First-principles data

Au3Ag6In2, thin (001)-oriented layer, thickness ≈ 10 Å, indices referred to the ordered cell, Cu substituted for the outermost Ag by hybrid DFT (HSE06) (remark: doubtful) → density of states within about 0.2 eV of the Fermi level 0.257 states/eV per atom
monoclinic Al2Se3 (space group Cm) by hybrid DFT (HSE06) (remark: doubtful) → mean electron effective mass 0.36 electron masses
trirutile NiTa2O6 (001), t_film = 9.0 Å by DFT (PBEsol) → net magnetic moment 0.2 μB per atom
tetragonal CaLa4Y (space group P4/mmm) by DFT (r2SCAN) → formation energy 0.0 eV per atom
tetragonal Ru4FeGa5 (110) (space group P4/mmm), t_film = 4.2 Å by hybrid DFT (HSE06) → calculated band gap 0.0 eV
TaV3O10 (space group P-4m2), N substituting for O (next to 1 V), 10% N by r2SCAN+D3(BJ) → lattice constant a 6.639 Å, change in volume per atom -0.551 %
α-TiAu, Ti-site Na, 25% Na-doped by hybrid DFT (HSE06) → density of states within about 0.4 eV of the Fermi level 0.644 states/eV per atom
orthorhombic BiTaO4 (space group Pnc2), neutral O monovacancy (3-fold site), 24-atom supercell by hybrid DFT (HSE06) (remark: doubtful) → calculated widest gap near the Fermi level 2.115 eV [expt.: undoped BiTaO4 (phase not stated): band gap = 2.6 eV]
orthorhombic Rh2Ag2Cu10TaAl (space group Fmm2) by PET-OMAD-S (machine-learned potential) (remark: doubtful: the cell and its end members may not have kept one structure) → energy of mixing from RhAgCu5Al and RhAgCu5Ta in the Pmm2 structure 4.893 meV/atom
tetragonal Sr2Pt3AuAs4 (space group P-4m2), neutral Sr-on-Au antisite, 40-atom simulation cell, with respect to the elemental phases by optB88-vdW (remark: doubtful: it includes the strain energy of another functional's geometry) → formation energy -0.2 eV
Y5Bi4S (space group I4/m), neutral Y vacancy (next to 4 Bi and 2 S), 30-atom cell, from the pure elements by DFT (r2SCAN) → formation energy 2.3 eV
tetragonal MgLaRhSi2 (100) (space group I-4m2), t_film = 10.3 Å by DFT (r2SCAN) → work function 3.7 eV